| crystal | symmetry | case | theory | remark | result |
|---|---|---|---|---|---|
| amorphous H₁₂Si₁₀₈ (a-Si:H, 10 at.% H) | - | one triplet O2 molecule, most stable site in a single supercell, center 2.51 Å from the nearest unperturbed host atom, shortest guest–host distance d(O–H) = 2.53 Å, static | r2SCAN+rVV10 | a learned potential made the glass; the search can miss sites where the gas takes an electron or reacts; for the intact gas, which may also react with the glass; another electronic state may be lower | total Bader charge of the molecule -0.09 e; integrated spin density on the molecule divided by the free-molecule value 0.97; guest molecule bond length 1.230 Å; largest atomic displacement u_max (glass atoms only) 0.11 Å; strain energy E_strain of the host glass 0.01 eV |
| SiMeCl3 adsorbed on α-cristobalite SiO2(101) with 2.4 OSiMe3 and 2.4 OH per nm² | - | undissociated, 0.61 molecules/nm² | r2SCAN+rVV10 | one of several forms of this termination | closest-contact distance between adsorbate Cl and surface H atoms not bonded to each other 2.92 Å; largest adsorption-induced change in Si-Cl bond length 0.009 Å; largest adsorption-induced change in Si-C bond length -0.004 Å; largest adsorption-induced change in C-H bond length -0.001 Å |
| clean W(110) | - | reaction MoCl5 → MoCl4* + Cl* at a full inhibitor layer of trimethylamine (bound by NMe3 → C3H8N* + ½ H2; 3.4 per nm²), less one molecule per cell,, 1.48 nm² surface unit cell, gas-phase pressure of 10 Pa | transition-state theory on optB88-vdW//r2SCAN+rVV10 | not checked against measurements; an unconfirmed saddle; other bonds change too; with estimated vibrations | log10 of the back-reaction rate constant in s⁻¹ at 400 °C 3.6 |
| dissociation of adsorbed cyclo[C(CC)CCHCCHCH] into cyclo[C(CC)CCCCHCH]* and H* on Ru(10-11) | - | - | harmonic transition-state theory on rev-vdW-DF2 | this method missed its lab check on barriers | log10 of the forward rate coefficient in s⁻¹ at 200 °C 4.2; log10 of the forward rate coefficient in s⁻¹ at 300 °C 5.8; log10 of the forward rate coefficient in s⁻¹ at 400 °C 7.0; log10(k_rev/s⁻¹) at 300 °C, per site at unit coverages 7.1 |
| gaseous [InI3]2 | - | name: indium triiodide dimer | ωB97M-V//ωB97X-D3(BJ) | - | I 5p character of the orbital vacated on vertical ionization 98 %; RMS radius of the vertically ionized orbital 2.9 Å |
| Langmuir–Hinshelwood step SiH₄* + Cl* → SiH₃* + HCl* on the (111) surface of Rh precovered with 4.0 Cl per nm² | - | surface cell area 1.01 nm² | harmonic transition-state theory on optB88-vdW//rev-vdW-DF2 | the same calculation in rev-vdW-DF2 missed its lab check on clean surfaces' barriers; an adsorbed state may be short-lived; it may split as it lands; the saddle has no imaginary mode on a rigid slab; a lower path, on which other bonds change too, may exist; DFT didn't follow the whole path | log10 of the forward reaction rate per site in s⁻¹ at unit coverages and 200 °C 10.4; log10 of the forward reaction rate per site in s⁻¹ at unit coverages and 300 °C 10.7; log10 of the forward reaction rate per site in s⁻¹ at unit coverages and 400 °C 10.9 |
| amorphous SiOCN with 11% H (modelled as Si40O40N18C10H14) | - | reaction Si-O + NH3 → Si-NH2 + H-O of one molecule with one Si-O bond, at one 1.62 Å bond picked as typical, with the attacked Si bonded to 3 O and 1 N, and the leaving O to 2 Si at an angle of 120° to the bond | PBE0-D3(BJ) on r2SCAN+rVV10 geometries | barely checked against measurements; the glass is a bond-switching model; probably about 0.2 eV too low, to judge by coupled cluster on molecules; the attacked bond doesn't fully break | TS energy (relative to the isolated molecule and bare glass) 2.45 eV; activation barrier ΔE‡ referenced to the molecule's most stable precursor state at the bond 3.06 eV |
| reaction Ti(CH3)2Cp2* → Ti(CH3)Cp2* + CH3* on Si-terminated C49-TiSi2(021) (axes a < c < b) | - | - | RPBE//rev-vdW-DF2 | only an estimate, as no saddle converged | activation energy from the adsorbed reactant 0.70 eV; apparent activation energy relative to the gas-phase reactant 0.70 eV |
| vacancy-compensated Y-doped Pca2₁ HfO₂, Y on 6.25% of cation sites and vacancies on 1.56% of O sites | - | coherently strained (001) film, 0% biaxial, disorder represented by one Hf₃₀Y₂O₆₃ quasirandom cell, single ferroelectric domain, 1-axis long, 3-axis parallel to the fluorite-referenced polarization | PBEsol | not checked against measurements | elastic constant C11 371 GPa; elastic constant C22 381 GPa; elastic constant C33 377 GPa; elastic constant C23 128 GPa; elastic constant C13 117 GPa; elastic constant C12 148 GPa |
| amorphous form of InGaZnO₄ | - | Ga atom (with a share of the trapped electrons; neighbours O at 1.87, 1.88 and 1.98 Å; nearest metal Ga at 2.53 Å; 1.46 Å from the defect) at an O vacancy (charge 0; the missing O was bonded to 2 Ga and 1 Zn; nearest metals Ga at 1.4 Å, Ga at 1.5 Å, Zn at 2.8 Å, In at 2.9 Å and In at 3.4 Å) | HSE06 ΔSCF on r2SCAN geometries | not checked against measurements; a learned potential made the glass; includes a lasting rearrangement of the glass | ΔBE(Ga 2p) relative to the Ga mean in the defect-free film -0.47 eV |
| ruthenium aluminide | Pm-3m, no. 221 | S-on-Ru substitution | PBEsol + defect scattering theory | not checked against measurements | dρ_0/dc (c → 0) 12.5 μΩ cm per at.% |
| gas-phase ion-pair formation e⁻ + HfI(NMe2)3 → HfI(NMe2)2⁺ + NMe2⁻ + e⁻ | - | - | B2GP-PLYP-D3(BJ)//ωB97X-D3(BJ) | not checked against measurements | thermochemical reaction threshold ΔE(0 K) 9.76 eV |
| cyclo[CH₂CH₂CH₂CH₂CH]* + * → cyclo[CH₂CH₂CH₂CHCH]* + H* on IrAl(110) (Al/Ir-terminated) | - | - | r2SCAN+rVV10//rev-vdW-DF2 | not checked against measurements | ΔE_rxn (species adsorbed separately) -0.96 eV |
| silicon | - | As-Zn pair (As_Si–Zn_Si), charge 0, spin 1/2, about Cs symmetry, nucleus: Si with 4 Si at 2.35 to 2.36 Å, 3.81 Å from the atom with the most spin, mean of 2 alike, the lower in isotropic coupling's size of 2 such | DD-PBE0 on HSE06 geometries | the isotropic part lacks core polarization | isotropic part of the ²⁹Si hyperfine tensor -4.57 MHz; silicon-29 dipolar hyperfine coupling constant (A∥ − A_iso)/2 -2.40 MHz |
| LuTl3 | Pm-3m | r2SCAN structure | HSE06 | - | Fermi velocity averaged over the Fermi surface 11.6 ×10⁵ m/s |
| (22-47) twin in TaN (WC prototype) | - | - | RPBE | not checked against measurements; a lower structure may exist | GB energy 2.539 J m-2 |